Computed values

1. m-HfO2(-111) fluorinated to 18.3 F per nm², reaction Hf(HCOO)2* + F* + HCOOH(g) → Hf(HCOO)3* + HF(g) at a top Hf atom (originally bonded to 6 F; already out on the surface, 6.3 Å from its lattice site), reconstructed surface, 1.31 nm² cell: ωB97M-V//r2SCAN+rVV10 (remark: not checked against measurements; includes a rearrangement of the surface; the surface has many rebuilt forms, and lower ones may exist; the surface is metastable, as it has a lower form) energy of reaction for ligand uptake -0.06 eV